First-principles data

compound  system  functional  remark  total binding energy of the two coadsorbed reactants relative to the free molecules and surface (negative if bound) [eV]  reaction energy from separated reactants to separated products [eV]  final-state energy relative to the separated reactants (products still adsorbed) [eV]  desorption energy of the gas-phase product [eV]
a-SiO$_2$ with 4.1 surface OH sites per nm²  etch step (*O)2Si(OH)2 + H2O(g) + H2O(g) → (*O)Si(OH)3 + *OH + H2O(g) (H2O breaking the Si-O back bond, with a second H2O as the proton's relay; once the site has reacted with 1 H2O), at the Si atom initially coordinated to four O atoms at 1.62, 1.63, 1.63 and 1.64 Å, breaking the 1.63 Å bond, 1.45 nm² supercell  HSE06-D3(BJ)//r2SCAN+rVV10 with a CCSD(T) cluster correction  not checked against measurements; one patch of a glass that a learned potential made; one site of one small amorphous model; the surface is metastable, as it has a lower form  -1.28  -0.35  -0.84  0.50